formula; space group; system; theory; remark; result; observed
orthorhombic Bi2WO6; Aea2, #41; biaxial ε∥ = -1%, (100) plane; r²SCAN; -; calculated minimum direct band gap 2.415 eV; -
monoclinic Mo3S4Se2; Cm, #8; at p = 4 GPa; evGW0@PBEsol; -; calculated minimum direct band gap 1.452 eV; -
trigonal In2ZrCl6; P-31m, #162; at p = 4.5 GPa; vdW-DF-cx; -; calculated minimum direct band gap 1.395 eV; -
orthorhombic ordered Sn0.2Si0.8; Imm2, #44; -; TPSS; doubtful: the gap is so narrow that the bands may be crossed or inverted; calculated minimum direct band gap 0.144 eV; -
orthorhombic ordered MgSe0.125Te0.875; Fmm2, #42; (100) biaxial strain, ε∥ = +1.5%, ε⊥ = 0; HSE06; -; "calculated minimum direct band gap 2.970 eV; reciprocal of the direction-averaged inverse hole effective mass 0.713 m_e; elastic strain energy 3.884 meV atom⁻¹; average in-plane stress (tensile positive) 1.257 GPa"; -
monoclinic Ca2LaInS4; P2/m, #10; biaxial ε∥ = +1.2%, (001) plane; HSE06; -; calculated minimum direct band gap 1.199 eV; -
Ga4Al2AsSb5; C2; +1% biaxial strain in the (001) plane; rev-vdW-DF2; -; calculated minimum direct band gap 0.162 eV; -
Bi3GaS3Te3; Pm; -; evGW0@r2SCAN; -; "calculated minimum direct band gap 1.289 eV; median of the optical transition energies 3.628 eV"; -
monoclinic In2Si2O7; C2/m, #12; +1.6% uniaxial deformation along [001], cell otherwise fixed; r²SCAN; -; calculated minimum direct band gap 3.499 eV; -
monoclinic Ca2Ta2O7; P2_1, #4; -; GGA-PBEsol; -; calculated minimum direct band gap 3.419 eV; -
monoclinic ordered In0.375Ga0.125Al0.5Sb0.125As0.875; Pm, #6; biaxial ε∥ = +2.4%, (100) plane; HSE06; -; "calculated minimum direct band gap 0.733 eV; elastic strain energy 10.16 meV atom⁻¹; average in-plane stress (tensile positive) 2.601 GPa"; -
monoclinic ZnN4H8Cl2; C2/m, #12; -; PBEsol+D3; -; calculated minimum direct band gap 4.816 eV; -
rhombohedral CaYPTe; R3m, #160; -; HSE06+SOC; -; calculated minimum direct band gap 2.097 eV; -
ordered W0.5Mo0.5O3; -; two-dimensional crystal; LDA+SOC; -; calculated minimum direct band gap 2.395 eV; -
orthorhombic Rb2AgP; Cmcm, #63; -; GGA-PBEsol; -; calculated minimum direct band gap 1.087 eV; -
Sn3NO4F3; R3; -; HSE06; -; calculated minimum direct band gap 2.957 eV; -
cubic CO2; Pa-3, #205; -; HSE06; -; calculated minimum direct band gap 8.697 eV; -
tetragonal YOBr; P4/nmm, #129; -; r2SCAN+rVV10; -; calculated minimum direct band gap 4.888 eV; -
C5H3I2N; Fmm2; +1.5% uniaxial strain along [100], other dimensions held; DD-RSH-CAM; -; calculated minimum direct band gap 5.958 eV; -
triclinic C6H12S2; P-1, #2; at p = 1.5 GPa; HSE06+D3; -; calculated minimum direct band gap 3.344 eV; -
Cs3KAg2Sb2; Pm; -; LDA; -; calculated minimum direct band gap 1.002 eV; -
GeI3; R-3; on the lattice of GeBr3; LDA; -; calculated minimum direct band gap 1.597 eV; -
rhombohedral InAlO3; R3c, #161; biaxial ε∥ = -1%, (10-10) plane; mTASK; -; calculated minimum direct band gap 4.151 eV; -
triclinic Rb2AuI3Br2; P-1, #2; -; evGW0@r2SCAN; -; calculated minimum direct band gap 1.174 eV; -
SnZnSSe; P3m1; -; HSE06; -; "calculated minimum direct band gap 1.697 eV; reciprocal of the direction-averaged inverse hole effective mass 0.402 m_e"; -
RbHg2InTe4; I222; -; rSCAN; -; calculated minimum direct band gap 1.687 eV; -
cubic Rb2AgLaCl6; Fm-3m, #225; keeping the Cs2AgLaCl6 lattice; HSE06@PBE; -; calculated minimum direct band gap 5.576 eV; -
cubic Sr2UZnO6; Fm-3m, #225; -; HSE06; -; calculated minimum direct band gap 3.707 eV; -
orthorhombic CuAg3Mo2Te8; F222, #22; biaxial ε∥ = +2%, (010) plane; HSE06; -; calculated minimum direct band gap 0.765 eV; -
wurtzite AlN; -; [11-20], [1-100] shear strain component = +3.38%; WC; -; calculated minimum direct band gap 4.176 eV; unstrained AlN (wurtzite, P63mc): band gap = 6.1 eV (0 K)
orthorhombic ordered GaP0.2As0.8; Imm2, #44; (001) biaxial strain, ε∥ = +3%, ε⊥ = 0; HSE06@PBE; -; calculated minimum direct band gap 0.858 eV; GaP0.2As0.8 (alloy, F-43m): band gap = 1.67 eV (polycrystal, 1e+17 carriers per cm³, 300 K, direct, electroreflectance)
MgZn4STe4; I-4m2; +1.5% uniaxial strain along [110]; mTASK; -; calculated minimum direct band gap 2.767 eV; -